| Crystal | Case | Functional | Remark | log10(K_eq) at T = 25 °C |
|---|---|---|---|---|
| conversion of [As(C2O4)(OH)4]⁻ by C2H2O4 into [As(C2O4)2(OH)2]⁻ plus 2 H2O in aqueous solution | ligand, in any protonation state: oxalate | ωB97M-V/C-PCM//B3LYP-D4 with no outer waters | not checked against measurements, and ωB97M-V/SMD's mean absolute error on binding constants is 9.3 log units | 3.8 |